Compound & Case & Theory & Remark & Thermochemical onset at 0 K [eV] \\
\hline
gas-phase dissociative electron attachment e⁻ + LaH(iPr)2 → LaH(iPr) + iPr⁻ & - & ωB97M-V//ωB97X-D3(BJ) & not checked against measurements & 2.87 \\
ionizing electron–Cr(CO)$_4$(N$_2$) collision in the gas phase that yields the Cr(CO)$_4$ cation, a neutral N$_2$ fragment and 2 free electrons & - & r²SCAN-D4//ωB97X-D3(BJ) & a ground state's spin is unsure & 8.75 \\
gas-phase ion-pair formation e⁻ + BMe2(dmp) → BMe(dmp)⁺ + CH3⁻ + e⁻ & dmp: 3-dimethylaminopropyl & r²SCAN-D4//ωB97X-D3(BJ) & not checked against measurements & 8.04 \\
the gas-phase ion-pair formation e⁻ + Te(NMe2)(OH) → Te(OH)⁻ + NMe2⁺ (rearranged) + e⁻ & - & ωB97M-V//ωB97X-D3(BJ) & not checked against measurements & 5.92 \\
the gas-phase dissociative ionization e⁻ + ScCl2(OiPr) → ScCl2⁺ + OiPr + 2 e⁻ & - & CCSD(T)//ωB97X-D3(BJ) & not checked against measurements & 12.55 \\
the gas-phase dissociative ionization e⁻ + Cr(C2H4)(CO)4 → Cr(C2H4)(CO)3 + CO⁺ + 2 e⁻ & - & B2GP-PLYP-D3(BJ)//ωB97X-D3(BJ) & not checked against measurements & 15.94 \\
gas-phase dissociative electron attachment e⁻ + NbF4(OtBu) → NbF4⁻ + OtBu & - & PBE0-D3(BJ)//ωB97X-D3(BJ) & not checked against measurements & 2.60 \\
gas-phase ion-pair formation e⁻ + Ti(NMe2)2 → Ti(NMe2)⁻ + NMe2⁺ (rearranged) + e⁻ & - & CCSD(T)//ωB97X-D3(BJ) & not checked against measurements & 8.67 \\
the gas-phase dissociative electron attachment e⁻ + TaF5(AsH3) → TaF4(AsH3)⁻ (as loosely held pieces) + F & - & CCSD(T)//ωB97X-D3(BJ) & not checked against measurements & 4.26 \\
gas-phase dissociative electron attachment e⁻ + BPhCl2 → BCl2⁻ + Ph & - & r²SCAN-D4//ωB97X-D3(BJ) & not checked against measurements & 3.64 \\
gas-phase ion-pair formation e⁻ + Se(NEt2)(OH) → Se(OH)⁻ + NEt2⁺ (rearranged) + e⁻ & - & PBE0-D3(BJ)//ωB97X-D3(BJ) & not checked against measurements & 5.65 \\
formation of the ReOF$_3$⁺/O⁻ ion pair in electron collisions with free ReO$_2$F$_3$ molecules & - & CCSD(T)//ωB97X-D3(BJ) & not checked against measurements; some of this molecule's thresholds have a large triples correction & 14.08 \\